{"formula": "amorphous InGaZnO4 of low density (5.24 g/cm³)", "case": "In atom (neighbours O at 2.02, 2.06, 2.14, 2.18 and 2.31 Å; nearest metal Ga at 3.02 Å; 4.73 Å from the defect) at an O vacancy (charge +1; the missing O was bonded to 2 Ga and 1 Zn; nearest metals Ga at 1.8 Å, Zn at 2.1 Å, Ga at 2.7 Å, Zn at 3.1 Å and Zn at 3.6 Å)", "xc": "LAK on r2SCAN geometries", "remark": "not checked against measurements; a learned potential made the glass; the isotropic part lacks core polarization; this form is never the stable one in HSE06", "¹¹⁵In isotropic hyperfine coupling constant [MHz]": 39.1, "A_min(¹¹⁵In) (hyperfine principal value of smallest magnitude) [MHz]": 36.8, "¹¹⁵In hyperfine coupling tensor principal component (intermediate in magnitude) [MHz]": 37.6, "largest-magnitude principal value of the ¹¹⁵In hyperfine tensor [MHz]": 42.7}
{"formula": "In-Ga-Zn oxide (amorphous, 4:2:3 metal atomic ratio)", "case": "In atom (neighbours O at 2.02, 2.06, 2.14, 2.15 and 2.25 Å; nearest metal In at 3.26 Å; 4.81 Å from the defect) at an O vacancy holding one H (charge 0; as H on metal; the missing O was bonded to 1 In, 1 Ga and 2 Zn; nearest metals In at 1.7 Å, In at 2.2 Å, In at 2.3 Å, Zn at 2.9 Å and Ga at 3.4 Å)", "xc": "DFT-r2SCAN", "remark": "not checked against measurements; a learned potential made the glass; this method's Ga and In couplings were 30 to 70% too small in two measured radicals; the isotropic part lacks core polarization; this form is never the stable one in HSE06", "¹¹⁵In isotropic hyperfine coupling constant [MHz]": 81.2, "A_min(¹¹⁵In) (hyperfine principal value of smallest magnitude) [MHz]": 78.9, "¹¹⁵In hyperfine coupling tensor principal component (intermediate in magnitude) [MHz]": 79.2, "largest-magnitude principal value of the ¹¹⁵In hyperfine tensor [MHz]": 85.6}